| compound | symmetry | case | method | remark | work function Φ [eV] |
|---|---|---|---|---|---|
| Mn2FeGa | F-43m, no. 216 | (110) surface, 8.0-Å-thick slab | r²SCAN | doubtful | 4.61 |